self-localized holes in the peroxide configuration (q = +2) in an amorphous In-Ga-O network with 1 In to every 1 Ga, Fermi level at the conduction band minimum, against the perfect film by DFT-HSE06 (remark: a learned potential made the glass; not checked against measurements, and a related check on crystals missed) => standard deviation over sites at the top of the valence band of the formation energy (charge +2) 0.52 eV
+2 charged peroxide defect (self-trapped holes) in amorphous indium gallium zinc oxide (In:Ga:Zn = 1:2:1), Fermi level at the conduction band minimum, against the perfect film by HISS (remark: a learned potential made the glass; not checked against measurements, and a related check on crystals missed) => standard deviation over sites at the top of the valence band of the formation energy (charge +2) 0.50 eV
self-trapped hole center in the peroxide configuration (q = +2) in a low-density (4.75 g/cm³) a-InGaZnO4 model, Fermi level at the conduction band minimum, against the perfect film by DD-PBE0 (remark: a learned potential made the glass; not checked against measurements, and a related check on crystals missed) => standard deviation over sites at the top of the valence band of the formation energy (charge +2) 0.25 eV
+2 charged peroxide defect (self-trapped holes) in amorphous indium gallium zinc oxide (In:Ga:Zn = 2:3:1), Fermi level at the conduction band minimum, against the perfect film by DFT-HSE06 (remark: a learned potential made the glass; not checked against measurements, and a related check on crystals missed) => standard deviation over sites at the top of the valence band of the formation energy (charge +2) 0.41 eV